DFT results

compound & symmetry & system & method & remark & result \\
\hline
Σ83 (735)[11-2] symmetric tilt grain boundary in diamond-cubic Si & - & - & DFT-r2SCAN & not checked against measurements & grain boundary energy 0.866 J/m²; excess volume per area 0.19 Å \\
monoclinic HfZrO4 & Pc & Ga on the Hf site, spin magnetic moments of 1 and 0 μB in charge states 0 and -1, respectively & DFT-r2SCAN & the same atoms are lower as another defect; this method missed its lab check & transition level above valence band (0/-1) 0.23 eV; transition level below conduction band (0/-1) 4.24 eV \\
Al–CH3CH(CH2)CH3 bond cleavage in Al(CH3CH(CH2)CH3)* to give Al* + CH3CH(CH2)CH3* on the Al-terminated (110) surface of Al3Ta & - & - & rev-vdW-DF2 & this method missed its lab check & activation barrier from the adsorbed reactant 0.61 eV \\
clean Si(001)-2×1, with one As atom just under the site & - & reaction PH3(g) → PH2* + H* (dissociative adsorption) at the two atoms of one dimer (bare Si and bare Si), 2.36 nm² cell & RPBE//r2SCAN+rVV10 & not checked against measurements; its electronic state is in doubt & reaction energy (from the separated reactants to the product) -1.56 eV \\
polar orthorhombic (Pca21) HfO2 with Cd on 6.25% of the cation sites and compensating vacancies on 3.12% of the O sites & - & stress-free, one quasi-random Hf30Cd2O62 cell, single domain, axis 1 the long one and 3 along the polarization as counted from fluorite & DFT-HSE06 & not checked against measurements & elastic constant C11 350 GPa; elastic constant C22 381 GPa; elastic constant C33 388 GPa; elastic constant C23 129 GPa; elastic constant C13 109 GPa; elastic constant C12 136 GPa \\
the reaction Ni(tmeda)Cl2(g) + 3 SiH3N(CH3)2(g) → NiSi2(s) + tmeda(g) + 3 HN(CH3)2(g) + SiCl2(g) + 3 H2(g) & - & tmeda: tetramethylethylenediamine & CCSD(T) with measured sublimation enthalpies and rev-vdW-DF2's formation energy of the solid & - & reaction enthalpy at 298 K 0.90 eV \\
cubic NiAl & Pm-3m & uniaxial tension along [111] superimposed on a constant hydrostatic pressure of 8 GPa, other stress components relaxed, stress and strain relative to the hydrostatic state & DFT-r2SCAN & - & distance between the Ni-Al neighbours that the load stretches most (at 12.5% tensile strain) 2.749 Å \\
H at an interstitial site in amorphous In-Ga-Zn oxide (In:Ga:Zn = 1:4:1 at. ratio) & - & mean over samples & DD-PBE0 & a learned potential made the glass; not checked against measurements & transition level below conduction band (+1/-1, between each charge's most stable site, counting only the hydride at -1) -0.01 eV \\
rocksalt TiC & - & Zr on the Ti site & DFT-PBEsol & not checked against measurements & change in formation energy at a hydrostatic volume change of -1.5% 157 meV; change in formation energy at a hydrostatic volume change of +1.5% -151 meV; change in formation energy at -2% biaxial strain in the (001) plane 351 meV; change in formation energy at +2% biaxial strain in the (001) plane -289 meV; change in formation energy at -1% strain under uniaxial stress along [100] 69 meV; change in formation energy at +1% strain under uniaxial stress along [100] -62 meV \\
gaseous CoClBr2 & - & name: dibromochlorocobalt & binary-encounter-Bethe (BEB) theory on Hartree-Fock orbitals with an ωB97M-V threshold & not checked against measurements; Hartree-Fock's electronic state may differ from DFT's & total electron-impact ionization cross section at 100 eV 12.2 Å²; total electron-impact ionization cross section at 200 eV 9.61 Å²; total electron-impact ionization cross section at 500 eV 5.67 Å²; total electron-impact ionization cross section at 1000 eV 3.46 Å² \\
bare NiSi(010), in the setting Pnma, whose b is the shortest axis & - & Si atom (bonded to C and 3 Cl, and to Si of the surface) of intact adsorbed SiMeCl3, coverage 0.89 per nm² & r2SCAN+rVV10 & the thin slab distorts; the surface is metastable, as it has a lower form; at best metastable, as a reacted form is lower & bond length Si-C 1.86 Å; shortest bond length Si-Cl 2.23 Å; longest bond length Si-Cl 2.41 Å; bond length Si-Si (to the surface) 2.39 Å; height above the adsorbate-free surface's top heavy atom 2.2 Å \\
hydrogenated amorphous silicon, with 10% H (modelled as H12Si108) & - & reaction Si-H + H2 → Si-H + H2 of one molecule with one Si-H bond, at one 1.49 Å bond picked for a low transition state, with the attacked Si bonded to 2 H and 2 Si, and the leaving H to 1 Si & r2SCAN on r2SCAN+rVV10 geometries & barely checked against measurements; a learned potential made the glass; other bonds change too; some cells of the glass have a lower form; probably about 0.2 eV too low, to judge by coupled cluster on molecules; the highest of 2 saddles; a higher saddle may lie on the way & transition-state energy (relative to the free gas and the empty glass) 2.00 eV \\